First-principles data

1. MoPt3Cu2 in P4/mmm: optB88-vdW N(E) within ~0.2 eV of E_F 0.626 states/eV per atom
2. Sb1 Sn1 Zn4 in No. 123: revTPSS cell volume per atom 20.2 Å³/atom
3. Cu1 In3 Sb2 Te2 in No. 115: rev-vdW-DF2 lowest zone-centre optic mode frequency (negative when imaginary) -101.0 cm⁻¹
4. C3 Si2 Ta1 in No. 156, on the lattice of TiSi2C3: MS2 N(E) within ~0.2 eV of E_F 0.371 states/eV per atom
5. Co1 Ni1 Zn2 in No. 139: SOGGA N(E) within ~0.4 eV of E_F 0.878 states/eV per atom
6. Br2 I2 Sn1 in No. 15, at 3 GPa: HSE06+D3(BJ) cell volume per atom 32.4 Å³/atom
7. LaCuSi3 in Fmm2: HSE03 N(E) within ~0.4 eV of E_F 0.328 states/eV per atom
8. In2Te5 in I4/m: PBEsol ΔE_f -0.20 eV atom⁻¹ [expt.: In2Te5 (phase not stated): formation enthalpy = -175.3 kJ/mol (298.15 K)]